At the r²SCAN+rVV10 level, hydroxylated monoclinic HfO2(001), with 7.6 bridging OH per nm², after adsorbing 0.9 HCl per nm² (1.05 nm² cell) (remark: from a provisional projection) shows a ⟨ICOHP⟩ of intact O–Hf back bonds, before modification, surface O sites taking up 1 added H of -6.67 eV and a final-state average ICOHP of the unbroken back bonds to Hf of surface O atoms having 1 added H neighbours of -4.34 eV.
At the LAK on r²SCAN geometries level, an In atom (bonded to 6 O; 3.64 Å from the defect) at an O vacancy (charge +2; the missing O was bonded to 2 In and 2 Ga; nearest metals Ga at 2.2 Å, In at 2.6 Å, In at 2.7 Å, Ga at 2.7 Å and Ga at 3.4 Å) in amorphous In-Ga oxide (In:Ga = 2:1) (remark: such values missed their lab check, which had only other elements; a learned potential made the glass) shows a ¹¹⁵In NQCC (C_Q) of -209 MHz.
At the r²SCAN+rVV10 level, the etch step *Al + *OH + HF(g) → *Al-F + H2O(g) (HF turning OH into H2O) on hydroxylated α-Al2O3(0001), with 5.1 terminal OH and 5.1 bridging OH per nm² (lateral cell area of 1.37 nm²) shows an Al-F separation at the saddle point (bond formed in the reaction) of 2.44 angstrom, an O-H separation at the saddle point (bond formed in the reaction) of 1.11 angstrom, a fluorine-hydrogen distance in the transition-state geometry, for the bond that breaks of 1.25 angstrom, an oxygen-aluminum distance in the transition-state geometry, for the bond that breaks of 1.83 angstrom and a lower bound on the imaginary frequency of the transition state of 239 1/cm.
According to ωB97M-V//ωB97X-D3(BJ), gaseous Te(OH)2 (name: dihydroxotellurium) (remark: not checked against measurements) has an ionization energy without geometry relaxation of 8.64 eV, a first adiabatic ionization energy of 8.36 eV, an electron affinity (adiabatic) of 0.99 eV and a VDE of the anion of 2.67 eV.
According to rev-vdW-DF2, SiHBr* → SiBr* + H* on the Si-terminated tetragonal MoSi2(112) surface (remark: not checked against measurements; the surface itself rearranges) has a reaction energy at infinite separation of the adsorbed species of -0.16 eV.
According to scalar-relativistic r²SCAN, an isolated pair of neutral Al and Si atoms (lowest electronic state found, relative to the separate atoms) (remark: not checked against measurements) has a V(r = 0.9 Å) of 71.92 eV, a V(r = 1 Å) of 49.03 eV, a V(r = 1.1 Å) of 34.33 eV, a V(r = 1.2 Å) of 24.32 eV, a V(r = 1.3 Å) of 17.07 eV and a V(r = 1.4 Å) of 11.42 eV.
According to RPBE//rev-vdW-DF2, the reaction CH2NH2* → CH2NH* + H* on Si-terminated C54-TiSi2(111) has a barrier height from the adsorbed reactant to the transition state of 1.09 eV.
At the PBE0-D3(BJ)/SMD//B3LYP-D4 level, the aqueous-phase hydrolysis of the Si-O linkage by water in the Si(OH)3-OSi(OH)3 cluster representing SiO2 (3 additional explicit water molecules, pure water, associative mechanism) (remark: this method missed its lab check) shows a Gibbs free energy of association of the separated reactants into the reactant complex at 25 °C of -7.2 kJ/mol, a G_rel of the intermediate (adduct, 25 °C, separated reactants as reference) of 72.5 kJ/mol and a G(product complex) − G(separated reactants) at 25 °C of 9.0 kJ/mol.
At the r2SCAN meta-GGA level, vacancy-compensated Sr-doped Pca2₁ HfO2, Sr on 3.12% of cation sites and vacancies on 1.56% of O sites (unstressed, a single quasi-random Hf31SrO63 supercell, uniform P reversal in which polar and spacer layers trade places) (remark: the same calculation in r2SCAN+rVV10 missed its lab check; another path to the same state is lower; real films switch at far lower fields) shows an Ec,int from the path's maximum slope, forward direction of 15.2 MV/cm and an Ec (intrinsic, max. path slope, backward) of 12.6 MV/cm.
At the PBEsol + Landauer transport level, S at the (10-12)[1-210] symmetric tilt boundary in hexagonal close-packed Ru (on Ru sites, solute coverage 1.46 atoms/nm²) (remark: the same calculation in r2SCAN missed its lab check on pure metals' clean boundaries; may not be converged) shows a ΔRA relative to the clean boundary of 0.039 fΩ m², an area-specific resistance of 0.583 fΩ m², a mean reflection coefficient for electrons of 50.3 % and a G/A (Landauer) of 0.8623 ×10¹⁵ S/m².
According to r2SCAN meta-GGA, an In atom (bonded to 6 O; to 5 O without the defect; 3.12 Å from the defect) at interstitial H (charge -1; as a hydroxyl; nearest metals Zn at 2.2 Å, Ga at 2.2 Å, Ga at 2.6 Å, Zn at 2.8 Å and In at 3.1 Å) in a-InGaZnO4 (remark: such values missed their lab check, which had only other elements; a learned potential made the glass; metals trap two of the electrons, and in HSE06 such forms are almost never as stable as charge +1; includes a lasting rearrangement of the glass) has a ¹¹⁵In NQCC (C_Q) of -340 MHz and an electric field gradient asymmetry parameter of 0.72.
At the r2SCAN meta-GGA level, wurtzite AlN with Sr on 4.17% of the cation sites and Sn on 4.17% of the cation sites (stress-free, one quasi-random Al44Sr2Sn2N48 cell, single domain) (remark: the same calculation in r2SCAN+rVV10 missed its lab check) shows a 33 component of the piezoelectric strain tensor d of 5.8 pm/V, a 31 component of the piezoelectric strain tensor d of -2.3 pm/V, a 15 component of the piezoelectric strain tensor d of -3.3 pm/V and a d33,f piezo coefficient of a clamped thin film (c-axis direction) of 4.38 pm/V.
At the rev-vdW-DF2 level, MoO(NH)Cl4(ads) on β-Mo2N(001) (Mo/N-term.) shows a net charge of the adsorbed species by Bader analysis of -2.38 e, a ΔWF on adsorption, 1.08 nm² per adsorbate of 1.18 eV and a maximum harmonic vibrational wavenumber of the adsorbate of 3357 1/cm.
At the B2GP-PLYP-D3(BJ)//ωB97X-D3(BJ) level, the gas-phase dissociative ionization e⁻ + MoO2Cl(OEt) → MoO2Cl + OEt⁺ (rearranged) + 2 e⁻ (remark: not checked against measurements) shows a 0 K thermochemical threshold energy of 10.68 eV.
At the HSE06-D3(BJ)//r²SCAN+rVV10 level, the reaction [C2H3O2]* + Hf(OtBu)4 → OtBu* + [C2H3O2]Hf(OtBu)3 (Hf(OtBu)4 = tetrakis(tert-butoxo)hafnium) at a full inhibitor layer of acetic acid (bound by AcOH + NH2* → C2H3O2* + NH3; 4.3 per nm²) on amorphous Si3N4 surface with 4.3 NH2 nm⁻² and 4.3 NH nm⁻² (lateral cell area: 1.16 nm²) (remark: not checked against measurements; a higher saddle may lie on the way; from a constrained structure, not a true saddle; its edge-sharing tetrahedra may be unusually reactive; one patch of a glass that a learned potential made; the slab has a lower form) shows a ΔE‡ relative to the separated reactants of 2.08 eV.
At the PBEsol ΔSCF on r²SCAN geometries level, the Cl(C)–F(i) pair in 4H-silicon carbide (4H polytype, charge +2, on the C site with 4 Si at 1.89 Å, atom: Cl with 4 Si at 2.13 to 2.51 Å and 1 F at 2.25 Å, part of the defect) (remark: such values missed their lab check, which had only other elements) shows a Cl 2p XPS chemical shift vs. Cl on the C site (q = +3) of -1.11 eV.
According to transition-state theory on ωB97M-V//r²SCAN+rVV10, the reaction AsH3 → AsH2* + H* (opening one of the surface's Si-Si bonds) on Si(100)-(2×1) with two Cl per dimer, one on each dimer atom (at a gas pressure of 10 Pa, in a 1.18 nm² simulation cell) (remark: r2SCAN+rVV10 missed its lab check on sticking probabilities; the product can fall back, so it assumes a further step that takes 1 s; with estimated vibrations) has a log10 of the site-normalized net reaction rate in s⁻¹ at 150 °C, with competing channels neglected of -23.9, a log10 of the site-normalized net reaction rate in s⁻¹ at 250 °C, with competing channels neglected of -19.2, a log10 of the site-normalized net reaction rate in s⁻¹ at 350 °C, with competing channels neglected of -15.9 and a log10 of the site-normalized net reaction rate in s⁻¹ at 450 °C, with competing channels neglected of -14.4.
At the ωB97X-D3(BJ) level, the transition state of the gas-phase reaction Si(CH3)3(NHSi(CH3)3) + cyclo[OSiH2OSiH2] → Si(CH3)3(NHSiH2OSiH2OSi(CH3)3) (singlet path; second reactant: a molecular model of a siloxane ring of two Si; surface modeled: silica) shows a magnitude of the imaginary vibrational frequency of 155 1/cm and a sum of Hirshfeld atomic charges Σq over the fragment from reactant 1 of 0.22 e.
At the B3LYP-D4/C-PCM with no outer waters level, the aqueous [CrF3(H2O)3] complex (octahedral quartet, three unpaired electrons) (remark: a structure keeps a stray imaginary mode) shows a shortest bond distance d(Cr–F) of 1.861 angstrom, a length of the longest chromium–fluorine bond of 1.881 angstrom, a shortest Cr–O(aqua) bond length of 2.054 angstrom and a maximum Cr–O(water) bond length of 2.087 angstrom.
According to r²SCAN-D4//ωB97X-D3(BJ), the gas-phase dissociative ionization e⁻ + InCl2(SMe) → InCl2⁺ + SMe + 2 e⁻ (remark: not checked against measurements) has a 0 K thermochemical threshold energy of 10.89 eV.
According to HSE06 on r²SCAN geometries, a Ga atom (bonded to 4 O at 1.85 to 1.90 Å) in amorphous InGaZnO_x (In/Ga/Zn molar ratio 5/1/6) (pristine, quenched model 4) (remark: such values missed their lab check; a learned potential made the glass) has a ⁷¹Ga QCC (C_Q) of 16.4 MHz.
At the DFT (PBEsol) level, anatase (TiO2)_8 containing 1 substitutional Si at Ti positions ((101) thin film, 0% in-plane biaxial strain, P-42m, in the ideal anatase cell setting) (remark: the same calculation in r2SCAN+rVV10 missed its lab check; r2SCAN+rVV10 missed a lab check of how strain shifts anatase's soft mode) shows a soft-mode frequency along the a axis of 162 1/cm, a frequency of the b-polarised soft phonon of 163 1/cm, a wavenumber of the soft transverse optical phonon polarised along c of 231 1/cm, a Δε_soft/ε_ion along a of 0.10, a b-axis soft-mode contribution normalized to the b-axis ionic dielectric constant of 0.10 and a soft-mode fraction of the ionic dielectric constant along c of 0.12.
At the optB88-vdW on rev-vdW-DF2 geometries level, an ordered monolayer of the phosphonic acid C8H19O3P (R-PO(OH)2 → RPO3* + H2, R = octyl) on bare Cu(100) substrate (areal density 5.26 nm⁻², 2-molecule supercell) (remark: this kind of calculation missed its lab check; such changes were mostly too negative; noisy by about 0.05 eV) shows a change in work function after coating (Δφ) of 0.40 eV.
At the DD-RSH-CAM level, Si(i) in trigonal tellurium (remark: an unsure finite-size correction; a lower state may be missing; spin-orbit coupling matters here, and is left out; a charge may not be stable; this method missed its lab check) shows a (+2/0) CTL above the VBM of 0.13 eV and a (+2/0) CTL below the CBM of 0.31 eV.